DFT results

GdYGe2 [Amm2], (010) surface, 4.3 Å film by r2SCAN -> γ_surf 1.69 J m⁻²
CuAu2 [C2/c] by PBEsol -> average volume per atom 15.5 A^3/atom